Computed values

At the LDA level, Al3 In1 P4 (#25) shows a computed direct band gap of 1.423 eV.
At the vdW-DF2 level, Au1 P1 S2 (#6) (+1% isotropic strain within the (100) plane) shows an atomic volume of 25.5 Å³ per atom.